Simulation summary

MoS$_{2}$, primary S recoil, 2H structure, 3-fold Mo coordination, 150 atoms per simulation cell, 0 K, r2SCAN+rVV10 lattice, initial velocity ≈3° from [000$\bar{1}$] and 128° from one of the atom's outgoing bond vectors, along a line missing the Mo 4.7 Å ahead by 0.2 Å, single 8.29 eV recoil event | r²SCAN molecular dynamics | number of surviving interstitials, off-site atoms and antisites: 2 | number of atoms relocated to another lattice site of their own species: 0.00 | final PKA distance d$_{final}$ from its starting site: 2.2 Å